CHCHO adsorbed on Mo(321) | rev-vdW-DF2 | d_min(C–Mo), adsorbate C to surface Mo 2.17 Å | d_min(O–Mo), adsorbate O to surface Mo 2.09 Å | adsorbate C–H bond length 1.10 Å | C-C bond length of the adsorbed species 1.41 Å | adsorbate C–O bond length 1.40 Å